AuBGeS4 (I-4) | r2SCAN | elastic Debye temperature 198.3 K
PtCu₃Al (No. 44) | r2SCAN | elastic Debye temperature 344.4 K
PbB2HfO6 (R-3) | PBEsol | elastic Debye temperature 384.1 K
GaInAl₂N₄ (No. 12) | PBEsol | elastic Debye temperature 746.1 K
CaAuAs (No. 129) | PET-OMAD-S (machine-learned potential) | elastic Debye temperature 222.5 K
La2CdZnP2O2 (P-4m2) | PBEsol | elastic Debye temperature 319.4 K
VNi₂Ga (No. 123) | PBEsol | elastic Debye temperature 439.7 K
ScB₃N₄ (No. 8) | GFN1-xTB (tight binding) | elastic Debye temperature 648.0 K